Calculated properties

2H-MoTe2 [P63/mmc], Pb on Mo's site, with the pure elements as reservoirs by DFT-HSE06 (remark: a hybrid suits this metal reservoir poorly; not checked against measurements) -> formation energy with the Fermi level at midgap 3.93 eV, ground-state defect charge for E$_{F}$ − E$_{V}$ = E$_{g}$/2 0.00 e, E$_{f}$(q = +1, E$_{F}$ = E$_{VBM}$) 3.74 eV, E$_{f}$(q = 0, E$_{F}$ = E$_{VBM}$) 3.93 eV, E$_{f}$(q = -1, E$_{F}$ = E$_{VBM}$) 4.56 eV, E$_{f}$(q = -2, E$_{F}$ = E$_{VBM}$) 5.69 eV
S-doped 2H-WSe$_{2}$ (P63/mmc) with 2.08% of Se sites substituted (6.7×10²⁰ cm⁻³), neutral dopants periodically arranged in the layered bulk, cell fixed to the undoped r2SCAN+rVV10 one, spin-orbit interaction omitted by TASK on r2SCAN+rVV10 geometries (remark: not checked against measurements) -> host-band free-carrier count per dopant 0.00
wurtzite GaN [P63mc], B on Ga's site next to Mn on Ga's site, charge 0, C1 symmetry, local vibrational mode: the highest of 9 by DFT-r2SCAN (remark: may lie within the host's longitudinal optical band) -> fractional contribution of the defect's boron atom to the kinetic energy of the mode 0.45, fraction of the mode's kinetic energy on one N atom 1.68 Å from the defect B atom 0.10, fraction of the mode's kinetic energy on one N atom 1.67 Å from the defect B atom 0.09, fraction of the mode's kinetic energy on one N atom 1.66 Å from the defect B atom 0.09, fraction of the mode's kinetic energy on one N atom 1.62 Å from the defect B atom 0.05, inclination to the c axis of the motion of the boron atom in the defect 73 degrees
the gas-phase ligand exchange Sb(N(CH3)2)3 + Al(CH3)3 → Sb(N(CH3)2)2(CH3) + Al(N(CH3)2)(CH3)2 by PBE0-D3(BJ)//ωB97X-D3(BJ) (remark: not checked against measurements) -> enthalpy barrier at 298 K with respect to the free reactants on the singlet potential energy surface -21.2 kJ/mol
interstitial H in amorphous In-Ti oxide (In:Ti = 5:1), mean over sites by HSE06 (relaxed in HSE06) (remark: a learned potential made the glass; not checked against measurements; the RPA puts such levels lower in energy; single trapped electrons weren't searched, and may be lower in hybrids) -> E$_{CBM}$ − ε(+1/-1) (hydride only for q = -1) -0.88 eV
TaC [Fm-3m], Bi migration by the vacancy mechanism, on Ta's site, paired with a vacancy of Ta, rich limits set by the pure elements or spontaneous vacancies, ignoring other compounds by PBEsol on r2SCAN geometries (remark: the same calculation in r2SCAN missed its lab check; a saddle isn't fully relaxed; diffusion in real samples may be far faster) -> Q with thermal equilibrium vacancies (Ta-rich limit) 8.30 eV, Q with thermal equilibrium vacancies (C-rich limit) 7.87 eV
sulfur substituting for silicon with added hydrogen close to the interface between Si$_{3}$N$_{4}$ and Si(001), 3.3 Å from interface 1 on the Si side by HISS (remark: one site in one model; shallow levels aren't counted; includes a wider rearrangement of the stack) -> stable charge state at the Si VBM 1 e, stable charge state with the Fermi level at the conduction band minimum of Si -1 e
Ru [P6$_{3}$/mmc], W randomly substituted for Ru, 3.1 defects per 100 lattice sites, static lattice, directionally averaged by r2SCAN + Kubo-Greenwood on PBEsol geometries -> ρ$_{0}$ 4.7 μΩ-cm, ratio of residual resistivity ρ$_{0}$ to defect content 1.5 μΩ cm per % of sites
amorphous In-Ga oxide (In:Ga = 2:1), Ga atom (bonded to 4 O at 1.84 to 1.87 Å), defect-free, quenched sample 8 by r2SCAN with semicore states (remark: such values missed their lab check; a learned potential made the glass) -> ⁷¹Ga quadrupolar coupling constant C_Q -2.8 MHz
F ingress at the Si-terminated (112) face of MoSi$_{2}$ (tetragonal), 9.7 at./nm² of adsorbed F (8 per simulation cell), surface-to-subsurface migration of the weakest-bound atom between its most stable sites, final depth up to 2.15 Å, others as surface spectators by rev-vdW-DF2 (remark: not checked against measurements; a whole plane shifted sideways, so it may depend on the slab's size; a lower route may have been missed) -> overall ΔE‡ (no ZPE correction) 5.71 eV
gas-phase dissociation Nb(iPr)F4⁺ → NbF4 + iPr⁺ by ωB97M-V//ωB97X-D3(BJ) (remark: not checked against measurements) -> dissociation energy at 0 K 0.31 eV
conversion of ZrI$_{4}$(g) + 3 SiH$_{3}$CH$_{3}$(g) into ZrSi$_{2}$(s) + SiI$_{4}$(g) + 3 H$_{2}$(g) + 3 CH$_{4}$(g) by rev-vdW-DF2 (remark: this method missed its lab check, putting depositions too far uphill) -> reaction energy without zero-point or thermal corrections -0.76 eV, reaction free energy ΔG(T = 200 °C, p$_{i}$ = 1 bar for each gas) -1.93 eV, reaction free energy ΔG(T = 300 °C, p$_{i}$ = 1 bar for each gas) -2.18 eV, reaction free energy ΔG(T = 400 °C, p$_{i}$ = 1 bar for each gas) -2.43 eV